Calculated properties

gaseous PhNHMe (name: N-methylaniline) was studied in ωB97M-V//ωB97X-D3(BJ), where its vertical ionization energy equals 7.58 eV and its adiabatic ionization potential equals 7.31 eV.

Within PBE0-D3(BJ)//ωB97X-D3(BJ), gaseous MoH3 (name: molybdenum trihydride) (remark: not checked against measurements) is found to have a vertical ionization energy of 8.93 eV, an adiabatic ionization energy (rearranged cation) of 7.54 eV, a vertical first electron affinity of 0.48 eV, an AEA of 1.11 eV and a vertical detachment energy of the anion of 1.83 eV.

Within PBE0-D3(BJ)//ωB97X-D3(BJ), gaseous AlCl(OiPr) (name: chloro(isopropoxo)aluminium) (remark: not checked against measurements) is found to have a vertical ionization energy of 8.46 eV, an adiabatic ionization energy (rearranged cation) of 7.10 eV, a vertical first electron affinity of 1.30 eV, an AEA of 1.87 eV and a vertical detachment energy of the anion of 2.38 eV.

gaseous CH2=C=CH2 (name: allene) was studied in B2GP-PLYP-D3(BJ)//ωB97X-D3(BJ), where its vertical ionization energy equals 10.17 eV and its adiabatic ionization potential equals 9.52 eV.

Within CCSD(T)//ωB97X-D3(BJ), gaseous CF2 (name: difluorocarbene) is found to have a vertical ionization energy of 12.25 eV, an adiabatic ionization potential of 11.41 eV and an AEA of 0.14 eV.

gaseous CoF(CO)2 (name: dicarbonylfluorocobalt) was studied in ωB97M-V//ωB97X-D3(BJ) (remark: not checked against measurements), where its vertical ionization energy equals 9.03 eV and its adiabatic ionization potential equals 8.29 eV.

gaseous Al(O2CH)2 (name: bis(formato)aluminium) was studied in r²SCAN-D4//ωB97X-D3(BJ) (remark: not checked against measurements), where its vertical ionization energy equals 7.75 eV, its adiabatic ionization potential equals 6.24 eV, its vertical first electron affinity equals 0.46 eV, its adiabatic EA (anion rearranges during geometry optimization) equals 1.30 eV and its vertical detachment energy (VDE) of the structurally rearranged anion equals 3.00 eV.

Within CCSD(T)//ωB97X-D3(BJ), gaseous BCl3(AsH3) (name: (arsine)trichloroboron) (remark: not checked against measurements) is found to have a vertical ionization energy of 10.43 eV, an AEA (anion consists of loosely bound fragments) of 1.87 eV and a vertical photodetachment energy of the anion (loosely associated fragments) of 5.08 eV.

Within ωB97M-V//ωB97X-D3(BJ), gaseous SbO2F (name: fluorodioxoantimony) (remark: not checked against measurements) is found to have a vertical ionization energy of 11.96 eV, an adiabatic ionization potential of 11.47 eV, a vertical first electron affinity of 2.08 eV and an AEA of 3.50 eV.

gaseous MoO(OH) (name: hydroxooxomolybdenum) was studied in CCSD(T)//ωB97X-D3(BJ) (remark: not checked against measurements), where its vertical ionization energy equals 8.06 eV, its adiabatic ionization potential equals 8.00 eV, its vertical first electron affinity equals 0.97 eV, its AEA equals 1.06 eV and its vertical detachment energy of the anion equals 1.06 eV.

gaseous Mo(OMe)3 (name: trimethoxomolybdenum) was studied in PBE0-D3(BJ)//ωB97X-D3(BJ) (remark: not checked against measurements), where its vertical ionization energy equals 7.67 eV, its vertical first electron affinity equals 0.19 eV, its AEA equals 0.28 eV and its vertical detachment energy of the anion equals 0.36 eV.

gaseous MgCl(SH) (name: chloro(sulfanyl)magnesium) was studied in B2GP-PLYP-D3(BJ)//ωB97X-D3(BJ) (remark: not checked against measurements), where its vertical ionization energy equals 9.82 eV, its adiabatic ionization potential equals 9.56 eV, its vertical first electron affinity equals 0.38 eV, its AEA equals 0.97 eV and its vertical detachment energy of the anion equals 1.71 eV.